First-principles data

* cubic Ni4N(211) surface: r2SCAN surface formation energy 1.9 J/m2
* Hf9Ti3Os8Pd8(001) surface (C2/m, no. 12): r2SCAN r2SCAN molecular adsorption energy of H2O -0.43 eV
* NaTaTe2 (P63/mmc): r2SCAN+rVV10 formation enthalpy -0.6 eV atom⁻¹
* RbZr10O4N8 (P2_1/m, no. 11): r2SCAN calculated band gap 0.0 eV
* Ca10LaPd10F63 (P3): a learned potential, harmonic, on a structure that the potential relaxed and DFT didn't minimum optical mode frequency at Γ from a machine-learning force field (MLFF, imaginary modes negative) 19 cm⁻¹, highest zone-centre mode wavenumber from an ML force field neglecting LO/TO splitting 690 cm⁻¹, wavenumber of the largest imaginary mode from a machine-learned force field (written as negative, 0 if absent) 0 cm⁻¹, maximum phonon frequency (machine-learning potential) 695 cm⁻¹, average vibrational frequency calculated with a machine-learned force field 303 cm⁻¹, upper edge divided by lower edge of the lowest-frequency gap in the phonon spectrum computed with a machine-learning force field (1 without a gap) 1.21
* LiCa3AlAs2S2 (P2_1/c, no. 14): G0W0 with spin-orbit coupling calculated band gap 2.7 eV
* Pb3HfO8 (P2/c, no. 13): HSE06 magnetic moment 0.0 Bohr magnetons per atom
* Sr16AgAu28 (P2/m, no. 10): r2SCAN+rVV10 formation enthalpy -0.7 eV atom⁻¹
* Mn3Ga4 (C2/m), (001) surface: r2SCAN E_vac − EF 4.9 eV
* PbCd15Ge16N32 (P1, no. 1): r2SCANh V/N 13 A^3/atom
* Ni6Mo2Sb2O17 (R32): r2SCAN+U+rVV10 bulk modulus B0 89 GPa
* RbCaCl3 (Pnma), (101) surface: r2SCAN+rVV10 surface formation energy 0.3 J/m2
* ScGa7N8(021) surface (Cm, no. 8): r2SCAN surface formation energy 1.7 J/m2
* PdTi4Te8(0001) surface (P-3m1, no. 164), slab: large: the study of adsorption in BEEF-vdW (on RPBE's structures) BEEF-vdW ensemble spread of the O* binding energy 0.64 eV
* NaCu3Ti4O12 (Im-3, no. 204): r2SCAN maximum atomic magnetic moment μ_max 0.64 Bohr magnetons, magnitude of the spin polarisation P at the Fermi energy 0.00 %
* KY2InSe4 (P2/m, no. 10): r2SCAN+rVV10 acceptor ionisation energy in the hydrogen-like model 10.9 meV, effective acceptor Bohr radius aA 30.1 Å, static dielectric constant for point-charge screening 22.1